| crystal | case | method | remark | result |
|---|---|---|---|---|
| gaseous P(NEtMe)2(OH) | name: bis(ethylmethylamino)(hydroxy)phosphine | binary-encounter-Bethe (BEB) theory on G0W0 levels//ωB97X-D3(BJ) | this method missed its lab check | peak total electron-impact ionization cross section 28.5 Å² |
| gaseous TiHCl3 | name: trichlorohydridotitanium | binary-encounter-Bethe (BEB) theory on G0W0 levels//ωB97X-D3(BJ) | not checked against measurements | peak total electron-impact ionization cross section 13.7 Å²; electron energy at the peak of the ionization cross section 71 eV |
| gaseous NbCl5(OMe2) | name: pentachloro(dimethyl ether)niobium | binary-encounter-Bethe (BEB) theory on Hartree-Fock orbitals with an ωB97M-V threshold | not checked against measurements | peak total electron-impact ionization cross section 25.3 Å²; electron energy at the peak of the ionization cross section 76 eV |
| gaseous Sn(allyl)Me3 | name: (allyl)trimethyltin | binary-encounter-Bethe (BEB) theory on Hartree-Fock orbitals with an ωB97M-V threshold | this method missed its lab check | peak total electron-impact ionization cross section 20.3 Å² |
| gaseous ZnMe(OAc) | name: (acetato)(methyl)zinc | binary-encounter-Bethe (BEB) theory on Hartree-Fock orbitals with an ωB97M-V threshold | this method missed its lab check | peak total electron-impact ionization cross section 12.1 Å² |
| gaseous Ta(NEt)F3 | name: (ethylimido)trifluorotantalum | binary-encounter-Bethe (BEB) theory on G0W0 levels//ωB97X-D3(BJ) | not checked against measurements | peak total electron-impact ionization cross section 15.2 Å²; electron energy at the peak of the ionization cross section 91 eV |
| gaseous PMe2(NiPr2) | name: (diisopropylamino)dimethylphosphine | binary-encounter-Bethe (BEB) theory on G0W0 levels//ωB97X-D3(BJ) | this method missed its lab check | peak total electron-impact ionization cross section 30.9 Å² |
| gaseous Rh(OMe)2 | name: dimethoxorhodium | binary-encounter-Bethe (BEB) theory on G0W0 levels//ωB97X-D3(BJ) | not checked against measurements | peak total electron-impact ionization cross section 16.1 Å²; electron energy at the peak of the ionization cross section 82 eV |
| gaseous TaCl5(py) | name: pentachloro(pyridine)tantalum | binary-encounter-Bethe (BEB) theory on G0W0 levels//ωB97X-D3(BJ) | not checked against measurements | peak total electron-impact ionization cross section 35.0 Å²; electron energy at the peak of the ionization cross section 70 eV |
| gaseous Cu(acac)(NH3) | name: (acetylacetonato)(ammine)copper | binary-encounter-Bethe (BEB) theory on G0W0 levels//ωB97X-D3(BJ) | not checked against measurements | peak total electron-impact ionization cross section 24.5 Å²; electron energy at the peak of the ionization cross section 85 eV |
| gaseous RhCp(thf) | name: (cyclopentadienyl)(tetrahydrofuran)rhodium | binary-encounter-Bethe (BEB) theory on G0W0 levels//ωB97X-D3(BJ) | not checked against measurements | peak total electron-impact ionization cross section 34.7 Å²; electron energy at the peak of the ionization cross section 72 eV |
| gaseous ClNO | name: nitrosyl chloride | binary-encounter-Bethe (BEB) theory on Hartree-Fock orbitals with an ωB97M-V threshold | this method missed its lab check | peak total electron-impact ionization cross section 5.88 Å² |
| gaseous NbF5(AsH3) | name: (arsine)pentafluoroniobium | binary-encounter-Bethe (BEB) theory on G0W0 levels//ωB97X-D3(BJ) | not checked against measurements | peak total electron-impact ionization cross section 14.2 Å²; electron energy at the peak of the ionization cross section 99 eV |
| gaseous GaO(OH) | name: hydroxooxogallium | binary-encounter-Bethe (BEB) theory on Hartree-Fock orbitals with an ωB97M-V threshold | this method missed its lab check | peak total electron-impact ionization cross section 6.39 Å² |
| gaseous SiH2F(NsBu2) | name: (di-sec-butylamino)fluorosilane | binary-encounter-Bethe (BEB) theory on G0W0 levels//ωB97X-D3(BJ) | this method missed its lab check | peak total electron-impact ionization cross section 29.9 Å² |
| gaseous PtCl4 | name: platinum tetrachloride | binary-encounter-Bethe (BEB) theory on G0W0 levels//ωB97X-D3(BJ) | not checked against measurements | peak total electron-impact ionization cross section 19.5 Å²; electron energy at the peak of the ionization cross section 71 eV |